DFT results

formula, method, remark, result
the gas-phase dissociation RuO2(OH) → RuO(OH) + O, CCSD(T)//ωB97X-D3(BJ), not checked against measurements; some of this molecule's thresholds have a large triples correction; a ground state's spin is unsure, BDE(0 K) 4.86 eV
Al(N(CH3)2)2 on Al-terminated RuAl(100), optB88-vdW//rev-vdW-DF2, the same calculation in rev-vdW-DF2 missed its lab check, "formation energy taking Al(s), CH4(g), NH3(g) and H2(g) as the reference states 1.21 eV"